Calculated properties

Task: estimate the PBEsol on r²SCAN geometries result for vacancy-assisted platinum migration in hexagonal molybdenum monocarbide in P-6m2 (on the C sublattice, in a pair with one C vacancy) (remark: not checked against measurements; the host rearranges differently round the pair and the lone vacancy).
Answer: solute-vacancy binding energy (positive if they attract) 1.07 eV

Q: What does RPBE on r²SCAN geometries give for vacancy-assisted bismuth migration in tetragonal AlTiN₂ in I4₁/amd (ordered compound, not a random alloy, X_N–V_N pair (X = migrating atom)) (remark: not checked against measurements)?
A: The solute-vacancy binding energy (positive if they attract) is 1.10 eV.

Q: What does DFT-r2SCAN give for vacancy-assisted yttrium migration in tetragonal tungsten silicide in I4/mmm (on the W sublattice, in a pair with one W vacancy) (remark: not checked against measurements; may not be converged with the cell's size)?
A: The solute-vacancy binding energy (positive if they attract) is 0.33 eV.

Task: estimate the optB86b-vdW on r²SCAN geometries result for vacancy-assisted antimony migration in tetragonal niobium trialuminide in I4/mmm (on the Al sublattice, in a pair with one Al vacancy) (remark: not checked against measurements).
Answer: solute-vacancy binding energy (positive if they attract) 0.75 eV